DFT results

Calculations on Si–O bond cleavage in the silicon oxynitride cluster model Si(NHSiH3)(OSiH3)(OH)-OSiH3 by HF2⁻ in aqueous solution (1 M etchant, 3 more waters treated explicitly, associative channel) with LC-ωPBE-D3(BJ)/SMD//B3LYP-D4 (remark: this method missed its lab check) yield a Δ‡G at 25 °C (greatest increase from the reactants or any preceding local minimum) of 50.4 kJ/mol and a decadic logarithm of the Eyring–Polanyi rate per bond in s⁻¹ at 25 °C with etchant at 1 mol dm⁻³ of 4.0.
Calculations on the aqueous cleavage of the Ge-Ge bond of GeH3-GeH3 (a cluster model of germanium) by F⁻ (3 additional explicit water molecules, 1 M etchant, direct pathway without adduct formation) with LC-ωPBE-D3(BJ)/SMD//B3LYP-D4 (remark: this method missed its lab check; ωB97M-V's barriers for Ge and SiGe are far above those from measured etch rates) yield a Δ‡G at 25 °C (greatest increase from the reactants or any preceding local minimum) of 165.5 kJ/mol and a decadic logarithm of the Eyring–Polanyi rate per bond in s⁻¹ at 25 °C with etchant at 1 mol dm⁻³ of -16.2.
Calculations on the aqueous cleavage of the Si-O bond of Si(OH)-O at a corner of the prism Si6O9, on the edge between its two triangles, whose other corners bear H (a cluster model of SiO2) by F⁻ (1 M etchant, 3 more waters treated explicitly, associative channel) with ωB97M-V/SMD//B3LYP-D4 (remark: this method missed its lab check) yield a Δ‡G at 25 °C (greatest increase from the reactants or any preceding local minimum) of 59.0 kJ/mol, a decadic logarithm of the Eyring–Polanyi rate per bond in s⁻¹ at 25 °C with etchant at 1 mol dm⁻³ of 2.5 and a base-10 logarithm of the second-order rate constant per bond in L/(mol·s) from the Eyring equation at 25 °C and infinite dilution of 2.5.
With ωB97M-V/C-PCM//B3LYP-D4, we obtain for the aqueous oxidation of the Si-H bond of SiH-H on an edge of a ten-atom cage cut from silicon and capped with H, as on a (100) face (a cluster model of silicon) by HO2⁻ (multistep oxidation in 1 M etchant with 3 extra explicit solvent waters) (remark: this method missed its lab check; probably too high, as this functional overestimates saddles with a long O-O bond) a Δ‡G at 25 °C (greatest increase from the reactants or any preceding local minimum) of 71.6 kJ/mol and a decadic logarithm of the Eyring–Polanyi rate per bond in s⁻¹ at 25 °C with etchant at 1 mol dm⁻³ of 0.2.
With LC-ωPBE-D3(BJ)/SMD//B3LYP-D4, we obtain for the reaction Sn(OH)3-OSn(OH)2CH3 + H3PO4 (aqueous Sn–O cleavage, tin-oxo resist cluster model) (1 M etchant, 3 more waters treated explicitly, bond from the metal to the incoming group forms first) (remark: this method missed its lab check; rough, as its top isn't a saddle; the metal has fewer neighbors than in many solids, so may react far more easily than its film; the metal may hold too few waters; ωB97M-V's barriers on metals are below measured ones; forms with a further bridge, which can be much lower, were left out) a Δ‡G at 25 °C (greatest increase from the reactants or any preceding local minimum) of 50.7 kJ/mol and a decadic logarithm of the Eyring–Polanyi rate per bond in s⁻¹ at 25 °C with etchant at 1 mol dm⁻³ of 3.9.
With ωB97M-V/SMD//B3LYP-D4, we obtain for the splitting of Zn(OH)(H2O)2-OZn(OH)(H2O)2 at the Zn-O linkage by aqueous H2SO4 etchant (cluster model for IGZO, ITO and other In, Ga, Zn or Sn oxides) (with 3 extra explicit solvent waters and 1 molar etchant (already assembled), an alternative to the lowest-lying pathway found, new ligand first attaches to the metal center) (remark: this method missed its lab check; the metal has fewer neighbors than in many solids, so may react far more easily than its film; the metal may hold too few waters; ωB97M-V's barriers on metals are below measured ones; forms with a further bridge, which can be much lower, were left out) a Δ‡G at 25 °C (greatest increase from the reactants or any preceding local minimum) of 56.9 kJ/mol.
Calculations on the aqueous cleavage of the B-F bond of [B(OH)2F-F]⁻ by acid hydrolysis with H3O⁺ (3 further explicit waters, etchant at 1 mol/L, dissociative path) with r2SCAN-D4/SMD//B3LYP-D4 (remark: this method missed its lab check) yield a Δ‡G at 25 °C (greatest increase from the reactants or any preceding local minimum) of 48.4 kJ/mol and a decadic logarithm of the Eyring–Polanyi rate per bond in s⁻¹ at 25 °C with etchant at 1 mol dm⁻³ of 4.3.
With ωB97M-V/C-PCM//B3LYP-D4, we obtain for the aqueous cleavage of the Ga-O bond of [Ga(OH)3-OSi(OH)3]⁻ (a cluster model of a silicate of Ga) by H3PO4 (3 further explicit waters, etchant at 1 mol/L, a path on which the metal first binds the new group) (remark: this method missed its lab check; the metal has fewer neighbors than in many solids, so may react far more easily than its film; the metal may hold too few waters; ωB97M-V's barriers on metals are below measured ones; forms with a further bridge, which can be much lower, were left out) a Δ‡G at 25 °C (greatest increase from the reactants or any preceding local minimum) of 49.5 kJ/mol and a decadic logarithm of the Eyring–Polanyi rate per bond in s⁻¹ at 25 °C with etchant at 1 mol dm⁻³ of 4.1.
Calculations on Ga–As bond cleavage in GaCl2(H2O)-AsH2 (a cluster model of GaAs) by HBr in aqueous solution (via initial addition of the incoming ligand to the metal, 1 M etchant as a preformed complex, 3 added explicit waters) with PBE0-D3(BJ)/SMD//B3LYP-D4 (remark: this method missed its lab check; the metal has fewer neighbors than in many solids, so may react far more easily than its film; the metal may hold too few waters; ωB97M-V's barriers on metals are below measured ones) yield a Δ‡G at 25 °C (greatest increase from the reactants or any preceding local minimum) of 33.6 kJ/mol and a per-bond log10 TST rate (rate in s⁻¹) for 1 M preassociated etchant at T = 25 °C of 6.9.
Calculations on the NH3-promoted aqueous-phase hydrolysis of the Si-O linkage in the Si(OH)3-OSi(OH)3 cluster representing SiO2 (1 M etchant, 3 more waters treated explicitly, associative channel) with r2SCAN-D4/SMD//B3LYP-D4 (remark: this method missed its lab check) yield a Δ‡G at 25 °C (greatest increase from the reactants or any preceding local minimum) of 60.7 kJ/mol and a decadic logarithm of the Eyring–Polanyi rate per bond in s⁻¹ at 25 °C with etchant at 1 mol dm⁻³ of 2.2.
With ωB97M-V/C-PCM//B3LYP-D4, we obtain for Si–N bond scission by N(CH3)4⁺/OH⁻ in water for the Si(OH)3-NH2 cluster model of silicon nitride (associative mechanism, not the lowest pathway located, 3 additional explicit waters, preformed etchant complex at 1 mol/L) (remark: this method missed its lab check; ωB97M-V's Si-N barriers are far below those from measured etch rates) a Δ‡G at 25 °C (greatest increase from the reactants or any preceding local minimum) of 69.2 kJ/mol.
With ωB97M-V/SMD//B3LYP-D4, we obtain for the aqueous cleavage of the Hf-N bond of Hf(NH2)3-NHHf(NH2)3 (a cluster model of a nitrogen-rich nitride of Hf) by OH⁻ (extra explicit H2O: 3, etchant: 1 mol/L, reaction type: hydrolysis) (remark: this method missed its lab check; the metal has fewer neighbors than in many solids, so may react far more easily than its film; the metal may hold too few waters; ωB97M-V's barriers on metals are below measured ones; forms with a further bridge, which can be much lower, were left out) a Δ‡G at 25 °C (greatest increase from the reactants or any preceding local minimum) of 54.3 kJ/mol and a decadic logarithm of the Eyring–Polanyi rate per bond in s⁻¹ at 25 °C with etchant at 1 mol dm⁻³ of 3.3.
With PBE0-D3(BJ)/SMD//B3LYP-D4, we obtain for the aqueous cleavage of the Si-C bond of Si(OH)3-CH=CH2 (a cluster model of a low-k film, as made or after a plasma) by HF (3 further explicit waters, etchant at 1 mol/L, associative path) (remark: this method missed its lab check) a Δ‡G at 25 °C (greatest increase from the reactants or any preceding local minimum) of 130.1 kJ/mol and a decadic logarithm of the Eyring–Polanyi rate per bond in s⁻¹ at 25 °C with etchant at 1 mol dm⁻³ of -10.0.
With ωB97M-V/C-PCM//B3LYP-D4, we obtain for the aqueous cleavage of the Si-C bond of Si(OH)3-CH2NH2 (a cluster model of a low-k film, as made or after a plasma) by acid hydrolysis with H3O⁺ (1 M etchant, 3 more waters treated explicitly, associative channel, distinct from the lowest-lying path found) (remark: this method missed its lab check) a Δ‡G at 25 °C (greatest increase from the reactants or any preceding local minimum) of 167.4 kJ/mol.
Calculations on the aqueous cleavage of the Ge-H bond of GeH(GeH3)2-H (a cluster model of germanium) by OH⁻ with N(CH3)4⁺ (3 further explicit waters, etchant at 1 mol/L, its parts already together, an alternative to the lowest path found, direct path with no adduct) with PBE0-D3(BJ)/SMD//B3LYP-D4 (remark: this method missed its lab check; ωB97M-V's barriers for Ge and SiGe are far above those from measured etch rates) yield a Δ‡G at 25 °C (greatest increase from the reactants or any preceding local minimum) of 117.8 kJ/mol.
With PBE0-D3(BJ)/SMD//B3LYP-D4, we obtain for the aqueous Ge(OH)3-OSi(OH)3 + HCl reaction (Ge–O cleavage, SiGe oxide cluster model) (explicit solvation by 3 extra waters, 1 molar etchant in preassociated form, associative channel) (remark: this method missed its lab check) a Δ‡G at 25 °C (greatest increase from the reactants or any preceding local minimum) of 30.0 kJ/mol and a per-bond log10 TST rate (rate in s⁻¹) for 1 M preassociated etchant at T = 25 °C of 7.5.
With ωB97M-V/SMD//B3LYP-D4, we obtain for the silicon nitride wet-etch step in which H2O cleaves the Si-N bond of the model cluster SiF3-N(SiH3)2 in aqueous solution (microsolvated by 3 additional waters, in pure water, associative channel) (remark: this method missed its lab check; ωB97M-V's Si-N barriers are far below those from measured etch rates) a Δ‡G at 25 °C (greatest increase from the reactants or any preceding local minimum) of 31.1 kJ/mol and a decadic logarithm of the Eyring–Polanyi rate per bond in s⁻¹ at 25 °C in neat water of 7.3.
With LC-ωPBE-D3(BJ)/SMD//B3LYP-D4, we obtain for the rupture of the Si–O bond of the HSQ model compound SiH(OH)2–OSiH3 by the combined action of HF and H3O⁺ in aqueous media (explicit solvation by 3 extra waters, 1 molar etchant in preassociated form, associative channel) (remark: this method missed its lab check) a Δ‡G at 25 °C (greatest increase from the reactants or any preceding local minimum) of 64.6 kJ/mol and a per-bond log10 TST rate (rate in s⁻¹) for 1 M preassociated etchant at T = 25 °C of 1.5.
Calculations on the aqueous oxidation of the In-P bond of In(OH)2(H2O)-PH2 (a cluster model of InP) by H2O2 (3 further explicit waters, etchant at 1 mol/L, an alternative to the lowest path found, multistep oxidation) with r2SCAN-D4/SMD//B3LYP-D4 (remark: this method missed its lab check; the metal has fewer neighbors than in many solids, so may react far more easily than its film; the metal may hold too few waters; ωB97M-V's barriers on metals are below measured ones) yield a Δ‡G at 25 °C (greatest increase from the reactants or any preceding local minimum) of 87.0 kJ/mol.
With r2SCAN-D4/SMD//B3LYP-D4, we obtain for the hydrolytic cleavage of the Si–H bond in SiHF2-H in liquid water (microsolvated by 3 additional waters, in pure water, associative channel) (remark: this method missed its lab check) a Δ‡G at 25 °C (greatest increase from the reactants or any preceding local minimum) of 45.4 kJ/mol and a decadic logarithm of the Eyring–Polanyi rate per bond in s⁻¹ at 25 °C in neat water of 4.8.
Calculations on the cleavage of the Si–Ge bond by aqueous HF2⁻ in the Si(SiH3)2(OH)-GeH3 cluster model of SiGe (1 M etchant, 3 more waters treated explicitly, associative channel) with ωB97M-V/C-PCM//B3LYP-D4 (remark: this method missed its lab check; rough, as its top isn't a saddle; ωB97M-V's barriers for Ge and SiGe are far above those from measured etch rates) yield a Δ‡G at 25 °C (greatest increase from the reactants or any preceding local minimum) of 60.6 kJ/mol and a decadic logarithm of the Eyring–Polanyi rate per bond in s⁻¹ at 25 °C with etchant at 1 mol dm⁻³ of 2.2.
Calculations on acid hydrolysis of the Ge–N bond by aqueous H3O⁺ in the Ge(OH)3-NH2 cluster model of an oxidized germanium nitride surface (1 M etchant, 3 more waters treated explicitly, associative channel) with PBE0-D3(BJ)/SMD//B3LYP-D4 (remark: this method missed its lab check) yield a Δ‡G at 25 °C (greatest increase from the reactants or any preceding local minimum) of 41.3 kJ/mol and a decadic logarithm of the Eyring–Polanyi rate per bond in s⁻¹ at 25 °C with etchant at 1 mol dm⁻³ of 5.6.
Calculations on the acid attack by aqueous H3O⁺ that hydrolyzes the Si-O bond of the Si oxynitride model cluster SiF3-OSi(NH2)3 (1 M etchant, 3 more waters treated explicitly, associative channel, distinct from the lowest-lying path found) with PBE0-D3(BJ)/SMD//B3LYP-D4 (remark: this method missed its lab check; rough, as a constrained structure stands in for a saddle) yield a Δ‡G at 25 °C (greatest increase from the reactants or any preceding local minimum) of 41.1 kJ/mol.
With LC-ωPBE-D3(BJ)/SMD//B3LYP-D4, we obtain for the aqueous cleavage of the Si-O bond of Si(OSiH3)F2-OSiH3 (a cluster model of SiO2) by water (helped by HF) (3 further explicit waters, etchant at 1 mol/L, a second alternative to the lowest path found, associative path) (remark: this method missed its lab check) a Δ‡G at 25 °C (greatest increase from the reactants or any preceding local minimum) of 64.0 kJ/mol.
With PBE0-D3(BJ)/SMD//B3LYP-D4, we obtain for the oxidation of the Ge–Sn bond in the GeSn cluster model GeH3-SnH3 by H2O2 in aqueous solution (3 additional explicit water molecules, 1 M etchant, single-step oxidation) (remark: this method missed its lab check) a Δ‡G at 25 °C (greatest increase from the reactants or any preceding local minimum) of 148.1 kJ/mol and a decadic logarithm of the Eyring–Polanyi rate per bond in s⁻¹ at 25 °C with etchant at 1 mol dm⁻³ of -13.1.
With ωB97M-V/SMD//B3LYP-D4, we obtain for the aqueous cleavage of the Si-O bond of Si(OSiH3)3-OH (a cluster model of SiO2) by HF with H3O⁺ (3 further explicit waters, etchant at 1 mol/L, its parts already together, an alternative to the lowest path found, associative path) (remark: this method missed its lab check) a Δ‡G at 25 °C (greatest increase from the reactants or any preceding local minimum) of 75.2 kJ/mol.
Calculations on the aqueous cleavage of the Si-Ge bond of Si(GeH3)3-GeH3 (a cluster model of SiGe) by OH⁻ (3 further explicit waters, etchant at 1 mol/L, associative path) with LC-ωPBE-D3(BJ)/SMD//B3LYP-D4 (remark: this method missed its lab check; ωB97M-V's barriers for Ge and SiGe are far above those from measured etch rates) yield a Δ‡G at 25 °C (greatest increase from the reactants or any preceding local minimum) of 74.1 kJ/mol and a decadic logarithm of the Eyring–Polanyi rate per bond in s⁻¹ at 25 °C with etchant at 1 mol dm⁻³ of -0.2.
Calculations on the scission of the Si-N bond of Si(NH2)2F-NHSiH3 (a Si3N4 model cluster) by HF2⁻ in aqueous solution (1 M etchant, 3 more waters treated explicitly, associative channel) with LC-ωPBE-D3(BJ)/SMD//B3LYP-D4 (remark: this method missed its lab check; probably overstates the barrier, as another protonated group would leave first; another path, with a much lower barrier, may be taken instead; ωB97M-V's Si-N barriers are far below those from measured etch rates) yield a Δ‡G at 25 °C (greatest increase from the reactants or any preceding local minimum) of 62.2 kJ/mol and a decadic logarithm of the Eyring–Polanyi rate per bond in s⁻¹ at 25 °C with etchant at 1 mol dm⁻³ of 1.9.
Calculations on attack by H2O2, with retention of its O–O bond, that ruptures the Y–O bond of an YF2(H2O)-OY(OH)2(H2O) cluster representing Y2O3 in aqueous medium (1 M etchant, 3 extra explicit solvent waters, competing path to the lowest found, bond from metal to incoming group forms first) with ωB97M-V/SMD//B3LYP-D4 (remark: this method missed its lab check; the metal has fewer neighbors than in many solids, so may react far more easily than its film; the metal may hold too few waters; ωB97M-V's barriers on metals are below measured ones; forms with a further bridge, which can be much lower, were left out) yield a Δ‡G at 25 °C (greatest increase from the reactants or any preceding local minimum) of 43.2 kJ/mol.
Calculations on the aqueous cleavage of the Si-O bond of Si(OH)3-OSO2OH (a cluster model of SiO2 in sulfuric acid) by H3PO4 (1 M etchant, 3 more waters treated explicitly, associative channel, distinct from the lowest-lying path found) with ωB97M-V/C-PCM//B3LYP-D4 (remark: this method missed its lab check) yield a Δ‡G at 25 °C (greatest increase from the reactants or any preceding local minimum) of 41.5 kJ/mol.
With LC-ωPBE-D3(BJ)/SMD//B3LYP-D4, we obtain for the aqueous cleavage of the Si-N bond of SiF-NH at a corner of the cage Si4(NH)6, whose other corners bear H (a cluster model of silicon nitride) by HF (3 further explicit waters, etchant at 1 mol/L, associative path) (remark: this method missed its lab check; ωB97M-V's Si-N barriers are far below those from measured etch rates) a Δ‡G at 25 °C (greatest increase from the reactants or any preceding local minimum) of 31.5 kJ/mol and a decadic logarithm of the Eyring–Polanyi rate per bond in s⁻¹ at 25 °C with etchant at 1 mol dm⁻³ of 7.3.
With PBE0-D3(BJ)/SMD//B3LYP-D4, we obtain for the aqueous cleavage of the P-O bond of PO(OH)2-OPO(OH)2 (a cluster model of phosphosilicate glass) by F⁻ (3 further explicit waters, etchant at 1 mol/L, associative path) (remark: this method missed its lab check) a Δ‡G at 25 °C (greatest increase from the reactants or any preceding local minimum) of 90.8 kJ/mol and a decadic logarithm of the Eyring–Polanyi rate per bond in s⁻¹ at 25 °C with etchant at 1 mol dm⁻³ of -3.1.